Simulation summary

* ZrSnS4 (P-3m1): DFT (PBEsol) calculated maximum gap around the Fermi energy 0.663 eV, calculated electronic gap between occupied and empty levels 0.663 eV